copper ruthenium fluoride (CuRuF5) (Imm2, #44) | r2SCAN | Drude plasma frequency 1.51 eV | root mean square (RMS) electron velocity on the Fermi surface 1.81 ×10⁵ m/s | ρλ 40.1 ×10⁻¹⁶ Ω m² | lowest plasma frequency ω_p 0.73 eV | highest plasma frequency ω_p in any direction 1.99 eV | resistivity–mean free path product along the best axis 23.0 ×10⁻¹⁶ Ω m²